- single H2O inserted into amorphous In-Ga-Zn oxide (10:1:1 cation ratio) as an intact molecule or an OH pair, at a site beside a void where it rests at charge 0 as two hydroxyls, with O bonded to In at 2.12 Å, In at 2.14 Å, and O bonded to In at 2.12 Å, In at 2.18 Å: HSE06 (relaxed in HSE06) (remark: a learned potential made the glass; not checked against measurements, and a related check on crystals missed; one site in one model) energy as two hydroxyls less that as the whole molecule -0.74 eV
- amorphous SiO₂ film surface with an areal OH density of 4.1/nm², MoO2Cl2 adsorbed on a full inhibitor layer of ethanol (bound by EtOH + OH* → C2H5O* + H2O; 3.4 per nm²), less one molecule per cell,, 1.45 nm² cell: rev-vdW-DF2//r2SCAN+rVV10 (remark: not checked against measurements; one patch of a glass that a learned potential made; the slab has a lower form) molecular adsorption energy (negative if bound) -0.55 eV
- isolated neutral Ca–Lu atom pair, lowest electronic state found, relative to the separate atoms: scalar-relativistic ωB97M-V (remark: not checked against measurements) interaction energy (2.2 Å apart) 2.530 eV, interaction energy (2.4 Å apart) 1.474 eV, interaction energy (2.6 Å apart) 0.849 eV, interaction energy (2.8 Å apart) 0.528 eV
- initially adsorbate-free monoclinic HfO₂(001) (restructured, HF uptake of 17.1 molecules nm⁻²), removal of one surface atom as HfF4(g), 1.05 nm² cell: RPBE//r2SCAN+rVV10 (remark: not checked against measurements; a rebuilt layer, which a real surface needn't reach; an upper bound) removal energy (at the easiest site found, with any ligands taken from the surface) 1.16 eV
- the reaction Mo((CH3)3CN)* → Mo(CH3C(CH2)(CH3)N)* + H* on Si-terminated Mo3Si(110): optB88-vdW//rev-vdW-DF2 (remark: the same calculation in rev-vdW-DF2 missed its lab check; the barrier may be too low, as DFT didn't follow the whole path) activation barrier from the adsorbed reactant 0.88 eV
- P on the Mo site at the (103)[010] symmetric tilt grain boundary in C11b MoSi₂, one solute atom per 0.99 nm²: PBEsol (remark: not checked against measurements) Rice-Wang change in the work of separation per solute atom (negative if embrittling) (solute at its most stable site on either fracture surface) -3.06 eV
- Ga-doped wurtzite Al₀.₆₇Sc₀.₃₃N with Ga on 16.7% of cation sites, (0001) film at +1% biaxial strain, one quasi-random Al24Sc16Ga8N48 cell, uniform polarization reversal through the layered hexagonal structure: PBEsol spontaneous polarization (half the charge switched along c) 104.7 μC/cm²
- the reaction HF* → F* + H* on Al-terminated θ-CuAl2(001) precovered with 10.9 F per nm², 1.46 nm² cell: rev-vdW-DF2 (remark: not checked against measurements; the surface itself rearranges; the layer rearranges into a lower form than its reference; the layer has a lower arrangement that the search missed; the search may have missed a lower arrangement of the layer; may include a further rebuilding of the surface) reaction energy (each species adsorbed separately) -1.88 eV
- amorphous Ta₂O₅ film surface with an areal OH density of 4.7/nm², reaction [C4H9S]* + Ru(tmm)(CO)3 → [C4H9S]Ru(tmm)(CO)2* + CO (Ru(tmm)(CO)3 = tricarbonyl(trimethylenemethane)ruthenium) at a full inhibitor layer of butanethiol (bound by BuSH + OH* → C4H9S* + H2O; 3.1 per nm²), 1.27 nm² cell, gas at 10 Pa: transition-state theory on rev-vdW-DF2//r2SCAN+rVV10 (remark: not checked against measurements; an unconfirmed saddle; one patch of a glass that a learned potential made; the slab has a lower form; with estimated vibrations) log10 of the net rate per site in s⁻¹, ignoring competing reactions (150 °C) -18.5, log10 of the net rate per site in s⁻¹, ignoring competing reactions (250 °C) -15.2, log10 of the net rate per site in s⁻¹, ignoring competing reactions (350 °C) -12.9
- CH₃N on the Hf/N-terminated (100) surface of HfN: rev-vdW-DF2 (remark: the program warned about an electronic state) net Bader charge on the adsorbate -0.98 e, work function change on adsorption (one adsorbate per 1.03 nm²) 0.48 eV, highest harmonic wavenumber of the adsorbate 2855 cm-1
- (La,Si):ZrO₂, tetragonal P42/nmc, 12.5% La plus 6.25% Si cation-site substitution with compensating vacancies on 3.12% of O sites, stress-free, one quasi-random Zr26La4Si2O62 cell: HSE06 on r2SCAN+rVV10 geometries (remark: not checked against measurements; the tetragonal cell is distorted, and is tetragonal only on average) calculated band gap (counting any defect levels) 5.33 eV
- an isolated pair of neutral C and In atoms, lowest electronic state found, classical scattering by the repulsive part of the potential, by centre-of-mass energy: scalar-relativistic CCSD(T) (remark: not checked against measurements) momentum-transfer cross section (at 100 eV) 2.69 Å², momentum-transfer cross section (at 300 eV) 1.54 Å², momentum-transfer cross section (at 1000 eV) 0.748 Å², momentum-transfer cross section (at 3000 eV) 0.325 Å²
- β-N₄Si₃, Vac_Si, charge -1, spin 1/2, about C1 symmetry, nucleus: N with 2 Si at 1.63 Å, 3.18 Å from the atom with the most spin: r2SCAN on HSE06 geometries (remark: in a test radical the isotropic part was over 25% off the all-electron value) isotropic ¹⁴N hyperfine coupling a 10.5 MHz, axial ¹⁴N hyperfine coupling b (A∥ = a + 2b) 2.39 MHz
- anatase TiO2 with 2 Y for Ti and 1 O vacancy in 8 formula units, lowest arrangement found, stress-free, space group P1, the ideal anatase cell's axes a ≤ b, single domain at 0 K and fixed strain: r2SCAN+rVV10 with PBEsol's Born charges and ε∞ (remark: this method missed its lab check; the anatase cell is probably only metastable; the anatase cell is partly reconstructed) permittivity between fields of ±1 MV/cm (along b) 23.8, polarization induced by 1 MV/cm (along b, in the stiffer sense) 1.95 μC/cm², energy density stored at 1 MV/cm (along b, in the stiffer sense) 0.96 J/cm³, polarization induced by 1 MV/cm (along b, in the softer sense) 2.08 μC/cm², energy density stored at 1 MV/cm (along b, in the softer sense) 1.05 J/cm³
- clean (110) facet of Mo, Mo(CO)6 adsorbed on a full inhibitor layer of butylphosphonic acid (bound by BuPO3H2 → PC4H10O3* + ½ H2; 5.9 per nm²), less one molecule per cell,, 1.54 nm² cell: r2SCAN+rVV10 (remark: the reference layer relaxed to a lower form) shortest distance from the molecule's O to an inhibitor's H 2.41 Å, height of the precursor's Mo above the undisturbed layer's top heavy atom 2.6 Å, net Bader charge of the adsorbed molecule -0.14 e
- bare NiAl (110) substrate, Cl atom (in Cl2HSi; bonded to Si; one of 2 alike) of reacted SiHCl3 (split into Cl2HSi (on Ni) and Cl (on Al and Ni)), coverage 1.08 per nm²: r2SCAN ΔSCF on r2SCAN+rVV10 geometries (remark: not checked against measurements; other products may be lower) core-level Cl 2p3/2 binding-energy shift (relative to Cl bonded to Si in gaseous SiHCl3, after adding the adsorbate-free surface's work function) -2.65 eV, initial-state part of the Cl 2p3/2 shift (relative to Cl bonded to Si in gaseous SiHCl3, after adding the adsorbate-free surface's work function) -0.04 eV, final-state (screening) part of the Cl 2p3/2 shift (relative to Cl bonded to Si in gaseous SiHCl3, after adding the adsorbate-free surface's work function) -2.61 eV
- zinc-blende AlAs (space group F-43m), Pb_Al, with the pure elements as reservoirs: r2SCAN with HSE06 band edges (remark: not checked against measurements) formation energy with Fermi level in mid gap 1.91 eV, most stable charge with Fermi level in mid gap 1 e
- non-crystalline In–Ga–Zn oxide with [In]:[Ga]:[Zn] = 2:1:2, Zn atom (neighbours O at 1.91, 1.97 and 1.99 Å; H at 1.79 Å; nearest metal In at 2.94 Å; 1.79 Å from the defect) at an O vacancy holding two H (charge +1; as two H on metals; the missing O was bonded to 3 In and 1 Zn; nearest metals In at 2.0 Å, Zn at 2.1 Å, In at 2.3 Å, In at 2.5 Å and Zn at 3.6 Å): r2SCAN (remark: a learned potential made the glass; the structure isn't a minimum in HSE06; the isotropic part lacks core polarization; this form is never the stable one in HSE06) isotropic ⁶⁷Zn hyperfine coupling 0.1 MHz, principal ⁶⁷Zn hyperfine value (smallest in size) -0.8 MHz, principal ⁶⁷Zn hyperfine value (middle in size) -2.4 MHz, principal ⁶⁷Zn hyperfine value (largest in size) 3.4 MHz
- the aqueous equilibrium [TaO(OH)3(H2O)2] + C6H5NO2 ⇌ [TaO(C6H4NO2)(OH)2(H2O)] + 2 H2O, ligand, in any protonation state: picolinate: PBE0-D3(BJ)/SMD//B3LYP-D4 with 12 explicit outer waters (remark: not checked against measurements, and ωB97M-V/SMD's mean absolute error on binding constants is 1.8 log units) log10 of the equilibrium constant at 25 °C 6.6
- a-In-Ga-O (In:Ga = 1:1) containing an O_i defect, mean over sites, Fermi level at the conduction band minimum, against ½O2: HSE06 (remark: a learned potential made the glass; not checked against measurements, and a related check on crystals missed) formation energy (charge 0) 1.11 eV, formation energy (charge -2) -0.74 eV
- gaseous SiH3(OH), name: silanol: ωB97M-V//ωB97X-D3(BJ) O 2p share of the orbital emptied by vertical ionization 48 %, H 1s share of the orbital emptied by vertical ionization 40 %, Si 3p share of the orbital emptied by vertical ionization 9 %, root-mean-square radius of the orbital emptied by vertical ionization 1.6 Å
- amorphous InGaZnO₄, In atom (with a share of the trapped electrons; neighbours O at 2.09, 2.10, 2.23 and 2.37 Å; nearest metal In at 2.81 Å; 1.96 Å from the defect) at an O vacancy (charge 0; the missing O was bonded to 2 In and 1 Zn; nearest metals In at 1.7 Å, In at 2.0 Å, Zn at 2.6 Å, Ga at 3.4 Å and Ga at 3.7 Å): r2SCAN ΔSCF (remark: not checked against measurements; a learned potential made the glass) core-level In 3d binding-energy shift (relative to its element's mean in the defect-free film) -0.34 eV
- OsAl (space group Pm-3m): r2SCAN (remark: not checked against measurements) share of the projected density of states at the Fermi level (Al s orbitals) 1 %, share of the projected density of states at the Fermi level (Al p orbitals) 11 %, share of the projected density of states at the Fermi level (Al d orbitals) 1 %, share of the projected density of states at the Fermi level (Os s orbitals) 2 %, share of the projected density of states at the Fermi level (Os p orbitals) 3 %, share of the projected density of states at the Fermi level (Os d orbitals) 83 %
- gas-phase electron-impact dissociative ionization PCl₂Br + e⁻ → Cl⁺ + PClBr + 2e⁻: CCSD(T)//ωB97X-D3(BJ) (remark: not checked against measurements) thermochemical threshold energy at 0 K 16.09 eV